DFT results

- Zn₂Sn₂SbP₃ (space group C2): r²SCAN with independent particles and G0W0's gap, where absorption reaches 1 per μm photon energy at which the absorption coefficient reaches 1 μm⁻¹ 1.16 eV